First-principles data

Al1 Ga2 Gd1 O6 (Cm)
functional: PBEsol
average of the 6 shortest interatomic distances from the Gd site: 2.258 Å

Cu2 Gd1 La1 O4 (C2/m)
functional: PBE
average of the 6 shortest interatomic distances from the Gd site: 2.354 Å